First-principles data

Compound & Space group & System & Theory & Remark & Hole mass (harmonic mean over directions) [m_e] \\
\hline
In2AlGaSe2Te2 & Pm & sheet, 2 layers & PBE+D3(BJ) & doubtful & 1.675 \\
PbGeO2 & Pc & - & DFT (LDA) & - & 1.729 \\
ordered Al$_{0.125}$In$_{0.125}$Ga$_{0.75}$P$_{0.5}$As$_{0.5}$ & P1 & - & DFT-r2SCAN & - & 0.183 \\
PbSe & Cmcm & sheet, 2 layers & GLLB-SC & doubtful & 0.178 \\